Computed values

r²SCAN gives the (10-10) surface of CsICl2 (cesium dichloroiodide) (space group R-3m) (5.4 Å thick) a calculated VBM–CBM gap of 2.38 eV.
vdW-DF-cx gives a (100) slab of VO2 (vanadium dioxide) (roughly 11 Å in thickness, outermost O sites occupied by S) a workfunction of 5.86 eV.
GGA-PBE predicts that the (110) surface of InTe (space group C2/m) (8.3 Å film) has a CBM depth below vacuum of 4.71 eV.
LDA predicts that a neutral oxygen vacancy defect (Vac_O) (site 2 of 6) in lead zirconium titanium oxide (Pb3ZrTi2O9) (space group P4mm) (supercell size: 30 atoms) (remark: doubtful) has a net magnetic moment of the simulation cell (spin only) of 0.125 μB and a maximum spin magnetic moment on a single atom of 0.090 μB.
GGA-PBE predicts that the (110) surface of VRuSi (space group F-43m) (6.0 Å film) (remark: doubtful: it includes the strain energy of another functional's geometry) has a surface energy of 2.04 J m⁻².
r²SCAN predicts that In6AsSb5 (space group Cm) has a volumetric mass density of 5.572 g/cm^3, a mean nearest-neighbour distance of 2.775 Å, an a-axis length of 19.93 Å, a length of lattice vector b of 4.591 Å, a unit-cell edge length c of 9.188 Å and an angle β between the conventional lattice vectors a and c of 103.3 deg.
MACE-MPA-0 (machine-learned potential) gives the Ni-Pt-Pd-Au compound NiPtPdAu (space group Cm) a VRH shear modulus G of 45.94 GPa, an isotropic Young's modulus in the Voigt–Reuss–Hill (VRH) scheme of 126.2 GPa, a max. Γ phonon freq. (computed cell) of 203.2 1/cm and an alloy formation enthalpy from the Pmm2 parent compounds Pt2PdAu and Ni2PdAu of -22.49 meV atom⁻¹.
LDA gives Mg3ZnO4 (space group R-3m) a calculated VBM–CBM gap of 3.12 eV.
HSE06@PBE predicts that cubic rubidium selenide(111) (4.6 Å thick) has a calculated VBM–CBM gap of 2.43 eV.
LDA gives a neutral aluminum-on-phosphorus antisite (Al_P) in Al4As3P (space group Pmm2) (32-atom simulation cell, -2.4% equibiaxial strain parallel to (001)) a maximum spin magnetic moment on a single atom of 0.000 μB.
PET-OMat-S (machine-learned potential) gives a neutral magnesium vacancy defect (Vac_Mg) (site 1 of 2) in Mg-Hg compound Mg2Hg (space group Pnma) (supercell of 24 atoms, under magnesium-rich conditions) a formation enthalpy of 0.67 eV.
GGA-PBE gives sodium aluminum germanide (NaAlGe) (space group P4/nmm) a ΔHf of -0.19 eV/atom.
GGA-PBEsol gives In3Al2P2As3 (space group Cm) an average volume per atom of 24.8 A^3/atom.
PBE+D3(BJ) gives a two-dimensional crystal of Mo3S5Se (space group Cm) (2-layer) a cleavage energy of 0.55 J m⁻².
SevenNet-0 (machine-learned potential) gives yttrium titanium nickel oxide (Y4Ti3NiO12) (space group P-1) (remark: not the ground state) a vt (polycrystal) of 3.299 km/s and a Debye temperature derived from elastic moduli of 486.5 K.
PBE+D4 predicts that the (001) surface of cadmium arsenide (CdAs) (space group Pbca) (12.2 Å thick) has a CBM depth below vacuum of 4.01 eV.
r²SCAN gives the (010) surface of WMoGeSi3 (space group Amm2) (4.6 Å film) a mean nearest-neighbour distance of 2.523 Å, a height difference between the highest and lowest nuclei in the film of 3.024 Å and a closest atom–atom distance of 2.468 Å.
PW91 predicts that lanthanum praseodymium zinc silicide (LaPrZn6Si4) (space group P6/mmm) (remark: doubtful: the run may have ended in a false, metastable or unconverged electronic or spin state) has a net magnetization of 0.23 μ_B/atom.
Experiment gives the (110) surface of GaSb (F-43m) an electron affinity of 4.06 eV (single crystal, (110) face, photoelectric threshold minus gap). GGA-PBE predicts that the (110) surface of zinc-blende GaSb (space group F-43m) (8.8 Å film) has a CBM depth below vacuum of 4.03 eV.
MACE-MPA-0 (machine-learned potential) predicts that a carbon-for-nitrogen substitution (C_N) (site 5 of 6) in indium gallium aluminum nitride (InGa3Al2N6) (space group P3m1) (substituted fraction x = 1/18) has a substitution energy E_sub of 2.33 eV.
vdW-DF-C09 gives a sheet of ZnSiCS (space group R3m) (1 layer) an average DOS within approximately ±0.2 eV of the Fermi level of 0.252 states/eV per atom.
WC gives AsGa2N (space group P3m1) an average DOS within approximately ±0.2 eV of the Fermi level of 0.141 states/eV per atom.
revPBE+D3(BJ) gives CaCd3Ge (space group P4/nmm) (remark: doubtful: it includes the strain energy of another functional's geometry) a ΔHf of -0.16 eV/atom.
r²SCAN predicts that the (11-20) surface of NaNbO3 (sodium niobate) (space group R3c) (5.5 Å thick) has an E_vac − E_VBM of 6.07 eV.
GGA-PBEsol predicts that RuCo (space group P-3m1) has an average DOS within approximately ±0.2 eV of the Fermi level of 1.069 states/eV per atom, a mean magnitude of the group velocity on the Fermi surface of 3.618 10⁵ m/s, a degree of spin polarisation around EF of -10.60 % and a maximum spin magnetic moment on a single atom of 1.484 μB.
PBE+D3(BJ) predicts that a two-dimensional crystal of BiS3Sb (space group R3m) (3-layer) (remark: doubtful) has an E_vac − E_VBM of 5.70 eV.
GGA-PBEsol gives the (100) surface of titanium tin oxide (TiSnO4) (space group I-4m2) (5.8 Å thick) an E_vac − E_VBM of 6.44 eV.
GGA-PBE predicts that the (11-20) surface of yttrium scandium indium nitride (YScInN3) (space group P3m1) (6.7 Å thick) has a calculated Eg (direct) of 0.918 eV.
Measurements on bulk Pt0.5Ni0.5 (alloy, disordered fcc, Fm-3m) find a band gap of 0 eV (a metal, no gap). LDA (VWN) predicts that L10 NiPt(110) (3.8 Å thick) has a calculated VBM–CBM gap of 0.00 eV.
GGA-PBEsol predicts that the (11-20) surface of GaBNSb (space group P3m1) (5.2 Å film) has a surface energy of 0.40 J m⁻².
PBE+D3 gives orthorhombic barium iodide(001) (21.1 Å thick) (remark: doubtful: it includes the strain energy of another functional's geometry) a surface energy of 0.24 J m⁻².
r²SCAN gives Sr4H7F (space group P-43m) an average volume per atom of 16.7 A^3/atom.